First-principles data

* Cr3Si [Pm-3n], -1% biaxial strain in the (111) plane: r²SCAN wavenumber of the lowest-lying optical phonon at the Brillouin zone centre (negative if imaginary) 224.3 cm-1
* hexagonal Ir<sub>3</sub>Pt<sub>3</sub>GeSi<sub>2</sub> [P-62m]: HSE06 formation energy per atom -0.38 eV per atom